First-principles data

trigonal Mg2AlTi9N12 in No. 164, anion: N / DFT (r2SCAN) / energy change on hydrolysis to give NH3: -1.65 eV per H₂O
rhombohedral Ca6Ta7N14 in No. 148, anion: N / DFT (r2SCAN) / energy change on hydrolysis to give NH3: -1.92 eV per H₂O